Computed values

crystal & system & method & remark & quadrupole coupling C_Q of ¹⁷O [MHz] \\
\hline
amorphous InGaZnO4 (cooled at 270 K/ps) & O atom (bonded to 2 Ga and 1 Zn; 3.04 Å from the defect) at an O vacancy (charge 0; the missing O was bonded to 2 In and 1 Ga; nearest metals In at 1.7 Å, In at 2.1 Å, Ga at 2.4 Å, Ga at 3.1 Å and Ga at 3.4 Å) & LAK on r2SCAN geometries & such values missed their lab check; a learned potential made the glass; the structure isn't a minimum in HSE06 & 4.14 \\